Within r2SCAN, orthorhombic KAuCO₃ in #73 is found to have a NN C–O separation of 1.27 Å, a NN Au–O separation of 2.07 Å and a NN K–O separation of 2.68 Å. monoclinic Rb₂Pu₂HfSe₆ in #12 was studied in r2SCAN+rVV10, where its energy separation between the spin-up and spin-down valence band maxima equals 1.26 eV and its conduction band edge splitting ΔEc between spin channels equals 0.64 eV. Within r2SCAN+rVV10, monoclinic Ag₅PTe₆ in #12 is found to have an interband part of Im ε(ω) at a photon energy of 0.5 eV of 138, an interband part of Im ε(ω) at a photon energy of 0.75 eV of 60, an interband part of Im ε(ω) at a photon energy of 1 eV of 27, an interband part of Im ε(ω) at a photon energy of 1.25 eV of 15, an interband part of Im ε(ω) at a photon energy of 1.5 eV of 12 and an interband part of Im ε(ω) at a photon energy of 2 eV of 20. Within r2SCAN, tetragonal ZrPdGa₅ in #123 is found to have an ωp of 5.51 eV, a r.m.s. Fermi speed of 7.65 ×10⁵ m/s, a bulk resistivity × electron mean free path of 13.4 ×10⁻¹⁶ Ω m², a min. plasma freq. of 4.04 eV, a largest principal value of ωp of 6.12 eV and a resistivity × MFP along the best axis of 11.2 ×10⁻¹⁶ Ω m². Within r2SCAN, rhombohedral Ba₂LaTaO₆ in #148 is found to have a ⟨q_Bader⟩(Ba) of 1.58 e, a ⟨q_Bader⟩(La) of 2.10 e, a ⟨q_Bader⟩(Ta) of 3.00 e and a ⟨q_Bader⟩(O) of -1.38 e. Within r2SCAN, cubic YCuAuIn in #216 is found to have a shear modulus of 28.1 GPa, an E of 76.9 GPa, a ν of 0.37, a ρ of 9.84 g/cm3, a K of 98.9 GPa and an A^U of 0.49. Within r2SCAN, rhombohedral ZrV₆Sn₄ in #166 is found to have a Weiss constant θ of -925 K. Within HSE06, trigonal RaMgCr₂O₈ in #164 is found to have a computed E_gap of 4.0 eV.